formula	case	functional	remark	initial-state Zn 1s binding-energy shift (relative to its element's mean in the defect-free film) [eV]	initial-state Zn 1s binding-energy shift (relative to the same atom without the defect) [eV]
amorphous form of InGaZnO4	Zn atom (bonded to 5 O; 3.91 Å from the defect) at an O vacancy (charge 0; the missing O was bonded to 1 In and 3 Zn; nearest metals Zn at 1.7 Å, Zn at 1.9 Å, In at 2.0 Å, Zn at 2.5 Å and Ga at 3.5 Å)	r²SCAN	not checked against measurements; a learned potential made the glass; it may ionize in a larger cell; with the core hole its sign may differ	-0.11	-0.08